crystal & space group & case & experimental value & theory & remark & result \\
\hline
tetragonal Co$_7$Mn & P4/mmm & - & - & DFT-PBEsol & - & ρ 9.315 g/cm3; average nearest-neighbor distance 2.438 Å; cell parameter a 4.900 Å; unit-cell parameter c 6.941 Å; average distance from the Co site to its 12 nearest neighbors 2.451 Å \\
monoclinic CdMg$_4$STe$_6$Zn$_2$ & Cm & - & - & DFT-r2SCAN & - & ρ 4.404 g/cm3; average nearest-neighbor distance 2.637 Å; cell parameter a 14.74 Å; cell length b 4.421 Å; unit-cell parameter c 13.22 Å; lattice parameter β (conventional cell) 95.37 degrees \\
tetragonal BaO$_6$Pb$_2$Zr & P4mm & - & - & DFT-HSE06 & - & ρ 8.155 g/cm3; average nearest-neighbor distance 2.212 Å; cell parameter a 4.208 Å; unit-cell parameter c 8.496 Å; average distance from the Zr site to the atoms in its nearest-neighbour shell 2.012 Å \\
triclinic Fe$_6$Mn$_3$Ni$_4$Pt$_2$ & P$\bar{1}$ & - & - & DFT-PBEsol & doubtful & ρ 11.21 g/cm3; average nearest-neighbor distance 2.453 Å; cell parameter a 4.320 Å; cell length b 4.325 Å; unit-cell parameter c 10.40 Å; average distance from the Pt site to its 12 nearest neighbors 2.542 Å \\
monoclinic Hf$_3$S$_2$Se$_{10}$Sn$_3$ & Cm & - & - & r²SCAN+D3(BJ) & - & ρ 6.313 g/cm3; average nearest-neighbor distance 2.619 Å; cell parameter a 13.90 Å; cell length b 11.26 Å; unit-cell parameter c 6.594 Å; lattice parameter β (conventional cell) 117.1 degrees \\
MgPbMo2O8 & I-4 & - & - & DFT-HSE06 & - & ρ 5.824 g/cm3; average nearest-neighbor distance 1.884 Å; cell parameter a 5.242 Å; unit-cell parameter c 11.44 Å; average distance from the Mg site to its 8 nearest neighbors 2.394 Å \\
tetragonal Ni$_3$Sb$_4$Sr$_2$Zr & P$\bar{4}$m2 & - & - & DFT-PBEsol & - & ρ 7.065 g/cm3; average nearest-neighbor distance 2.773 Å; cell parameter a 4.458 Å; unit-cell parameter c 10.99 Å; average distance from the Ni site to the atoms in its nearest-neighbour shell 2.625 Å \\
trigonal S$_2$Se$_2$Sn$_3$Te$_2$ & P3m1 & ordered, space group P3m1, 0% unlike pairs & - & r²SCAN+D3(BJ) & - & ρ 5.675 g/cm3; average nearest-neighbor distance 2.732 Å; cell parameter a 3.859 Å; unit-cell parameter c 37.82 Å \\
orthorhombic Pt$_3$Ti & Pmmn & - & - & DFT-r2SCAN & - & ρ 17.35 g/cm3; average nearest-neighbor distance 2.739 Å; cell parameter a 4.448 Å; cell length b 5.574 Å; unit-cell parameter c 4.889 Å; average distance from the Pt site to its 12 nearest neighbors 2.778 Å \\
MgGa2Te4 & Ama2 & - & - & DFT-r2SCAN & - & ρ 4.890 g/cm3; average nearest-neighbor distance 2.639 Å; cell parameter a 8.700 Å; cell length b 8.727 Å; unit-cell parameter c 12.06 Å \\
hexagonal niobium disulfide (NbS$_2$) & P6$_3$/mmc & - & NbS2 (phase not stated): density 4.4 g/cm³ & r²SCAN+D3(BJ) & - & ρ 4.555 g/cm3; average nearest-neighbor distance 2.470 Å; cell parameter a 3.349 Å; unit-cell parameter c 23.58 Å; average distance from the S site to its 3 nearest neighbors 2.470 Å \\
orthorhombic Fe$_3$Re$_5$ & Cmmm & - & - & DFT-PBEsol & - & ρ 17.68 g/cm3; average nearest-neighbor distance 2.565 Å; cell parameter a 7.392 Å; cell length b 7.507 Å; unit-cell parameter c 3.720 Å; average distance from the Re site to its 12 nearest neighbors 2.641 Å \\